Calculated properties

formula	space group	system	functional	remark	result
SnPt2S2Se4	P3m1	neutral Se vacancy (site 2 of 4), 36-atom cell	r²SCAN+D3(BJ)	-	calculated gap between filled and empty levels 0.000 eV
Al2CS	P-4m2	Zn_{Al} center, 1 in every 16 substituted	HSE	-	calculated gap between filled and empty levels 0.000 eV
Ba2LaO6Ru	R-3	neutral v_{O} center, 30 atoms per supercell	HSE	not the ground state	calculated gap between filled and empty levels 0.269 eV; net spin moment of the cell 7 μB; largest spin moment on one atom 1.853 μB
AuS2Tl	P4/mbm	Sn_{Tl} center, 1 in every 8 substituted	HSE	-	calculated gap between filled and empty levels 0.000 eV
AgHg2S4Tl	I-42m	Pb_{Ag} center, 1 in every 4 substituted	r²SCAN	-	calculated gap between filled and empty levels 0.000 eV
BiO3Sc	R-3	neutral v_{Sc} center, 30 atoms per supercell	DD-RSH-CAM	-	calculated gap between filled and empty levels 1.768 eV; net spin moment of the cell 1 μB; largest spin moment on one atom 0.217 μB
CrLiO4Rb	P63	N_{O} center (5-fold site), 1 in every 24 substituted	r²SCAN+rVV10	doubtful: the cell's symmetry or starting geometry may have kept it from a lower structure	calculated gap between filled and empty levels 0.000 eV
Br2CuFeI2	C2	neutral v_{Cu} center, 30 atoms per supercell	GGA-PBEsol	not the ground state	calculated gap between filled and empty levels 0.000 eV